DFT results

formula & system & theory & remark & result \\
\hline
clean Al(111) single-crystal surface & ordered monolayer of the carboxylic acid C3H6O2 (R-COOH → RCOO* + ½ H2, R = ethyl), Γ = 3.63 molecules nm⁻², 1/cell & BEEF-vdW on rev-vdW-DF2 geometries & not checked against measurements; a thicker slab binds a little more weakly & average reaction energy per adsorbate (uncoated surface and gas as reference, negative = favourable) -1.76 eV \\
α-cristobalite SiO$_{2}$ (101) with silanol number α$_{OH}$ = 4.9 nm⁻² (single silanols) & C atom (in C4H10BO2; bonded to 2 H, O and C; one of 2 alike) of the adsorbed product of the step O-H* + B(OEt)3 → O-B(OEt)2* + EtOH, surface coverage 0.61 nm⁻² & r2SCAN ΔSCF on r2SCAN+rVV10 geometries & not checked against measurements; the product may have lower forms & core-level C 1s binding-energy shift (relative to C bonded to 2 H, O and C in gaseous B(OEt)3) -0.09 eV; initial-state part of the C 1s shift (relative to C bonded to 2 H, O and C in gaseous B(OEt)3) 0.54 eV; final-state (screening) part of the C 1s shift (relative to C bonded to 2 H, O and C in gaseous B(OEt)3) -0.63 eV \\
NH$_{2}$/NH-terminated β-Si$_{3}$N$_{4}$(0001) (6.0 and 6.0 nm⁻², respectively) & reaction N-WF3(NH2)2* + NH3 → N-WF2(NH2)3* + HF (co-reactant's ligand exchange; following N-H* + WF6 → N-WF5* + HF and then N-WF5* + NH3 → N-WF4(NH2)* + HF and then N-WF4(NH2)* + NH3 → N-WF3(NH2)2* + HF; the grafted W is bonded to one N of the surface; one surface proton has also moved), simulation cell of area 1.50 nm² & rev-vdW-DF2//r2SCAN+rVV10 & not checked against measurements; includes a rearrangement of the surface; other bonds change too & reactant E$_{ad}$ (negative for exothermic adsorption) -0.54 eV \\
Cr at the symmetric [1$\bar{1}$00] tilt grain boundary with (11$\bar{2}$3) boundary plane in hcp Ru & replacing Ru at the most open boundary site, coverage of one solute atom per 0.83 nm² & DFT-r2SCAN & this method missed its lab check & segregation energy relative to a substitutional site in bulk Ru (negative = favorable segregation) -0.35 eV \\